DFT results

gas-phase dissociation GeCl3(NHtBu)⁺ → GeCl2(NHtBu) + Cl⁺ | ωB97M-V//ωB97X-D3(BJ) (remark: not checked against measurements; the ion is at best metastable) | dissociation energy D_0 8.06 eV
gas-phase dissociation ZrCp(NMe2)⁺ (rearranged) → ZrCp⁺ + NMe2 | ωB97M-V//ωB97X-D3(BJ) (remark: not checked against measurements) | dissociation energy D_0 3.99 eV
the gas-phase dissociation LaMeCl2⁻ → LaCl2⁻ + CH3 | ωB97M-V//ωB97X-D3(BJ) (remark: not checked against measurements) | dissociation energy D_0 2.66 eV
gas-phase dissociation Ga(tBu)3⁻ → Ga(tBu)2 + tBu⁻ | ωB97M-V//ωB97X-D3(BJ) (remark: not checked against measurements) | dissociation energy D_0 2.98 eV
the gas-phase dissociation SiMe2(SH)⁻ → SiMe(SH)⁻ + CH3 | ωB97M-V//ωB97X-D3(BJ) (remark: not checked against measurements) | dissociation energy D_0 3.14 eV
H atom loss from gas-phase SeHF⁻ to give SeF⁻ | ωB97M-V//ωB97X-D3(BJ) (remark: not checked against measurements) | dissociation energy D_0 1.93 eV
gas-phase reaction SiH<sub>3</sub>(NCO)⁻ → SiH<sub>2</sub>(NCO) + H⁻ | ωB97M-V//ωB97X-D3(BJ) (remark: not checked against measurements; the ion is at best metastable) | dissociation energy D_0 2.78 eV
the gas-phase dissociation PdCp(NH2)⁺ → Pd(NH2)⁺ + Cp | ωB97M-V//ωB97X-D3(BJ) (remark: not checked against measurements) | dissociation energy D_0 2.71 eV
the gas-phase dissociation GaBr⁻ → Ga⁻ + Br | ωB97M-V//ωB97X-D3(BJ) (remark: not checked against measurements; an atom's spin-orbit lowering may be too small) | dissociation energy D_0 4.19 eV
NCO elimination from gaseous SiH<sub>3</sub>(NCO)⁺ yielding SiH<sub>3</sub>⁺ | ωB97M-V//ωB97X-D3(BJ) (remark: not checked against measurements) | dissociation energy D_0 2.18 eV
I atom loss from gas-phase InHI⁻ to give InH⁻ | ωB97M-V//ωB97X-D3(BJ) (remark: not checked against measurements) | dissociation energy D_0 3.61 eV
the gas-phase dissociation Mo(EtCp)(CO)2(NO)⁻ → Mo(EtCp)(CO)(NO)⁻ + CO | ωB97M-V//ωB97X-D3(BJ) (remark: not checked against measurements) | dissociation energy D_0 1.40 eV
gas-phase dissociation AlCl2(OiPr)⁺ → AlCl(OiPr)⁺ (rearranged) + Cl | ωB97M-V//ωB97X-D3(BJ) (remark: not checked against measurements) | dissociation energy D_0 2.25 eV
gas-phase dissociation SiMe(OMe)⁻ → SiMe⁻ + OCH3 | ωB97M-V//ωB97X-D3(BJ) (remark: not checked against measurements; more diffuse functions might bind the anion more; the ion is at best metastable) | dissociation energy D_0 4.03 eV
gas-phase dissociation GeEt3⁻ → GeEt2 + C2H5⁻ | ωB97M-V//ωB97X-D3(BJ) (remark: not checked against measurements) | dissociation energy D_0 3.44 eV
the gas-phase dissociation PhCN⁺ → Ph + CN⁺, parent molecule: benzonitrile | ωB97M-V//ωB97X-D3(BJ) (remark: not checked against measurements) | dissociation energy D_0 10.31 eV
the gas-phase dissociation RhCp(CO)(PMe3)⁺ → Rh(CO)(PMe3)⁺ + Cp | ωB97M-V//ωB97X-D3(BJ) (remark: not checked against measurements) | dissociation energy D_0 3.48 eV
the gas-phase dissociation MoF3(NH2)⁺ → MoF2(NH2)⁺ + F | ωB97M-V//ωB97X-D3(BJ) (remark: not checked against measurements) | dissociation energy D_0 4.76 eV
gas-phase dissociation ZnCpEt⁺ (rearranged) → ZnCp⁺ + C2H5 | ωB97M-V//ωB97X-D3(BJ) (remark: not checked against measurements) | dissociation energy D_0 2.16 eV
the gas-phase dissociation CFBrI⁺ → CBrI⁺ + F | ωB97M-V//ωB97X-D3(BJ) (remark: not checked against measurements) | dissociation energy D_0 5.01 eV
the gas-phase dissociation Ge(SH)⁺ → Ge⁺ + SH | ωB97M-V//ωB97X-D3(BJ) (remark: not checked against measurements) | dissociation energy D_0 3.70 eV
the gas-phase dissociation GaCl2(NSi2H6)⁻ → GaCl(NSi2H6) + Cl⁻ | ωB97M-V//ωB97X-D3(BJ) (remark: not checked against measurements) | dissociation energy D_0 2.39 eV
gas-phase reaction AlBr<sub>3</sub>⁻ → AlBr<sub>2</sub> + Br⁻ | ωB97M-V//ωB97X-D3(BJ) (remark: not checked against measurements) | dissociation energy D_0 2.38 eV
H loss from SiH<sub>2</sub>⁺ to give SiH⁺ in the gas phase | ωB97M-V//ωB97X-D3(BJ) (remark: not checked against measurements) | dissociation energy D_0 1.96 eV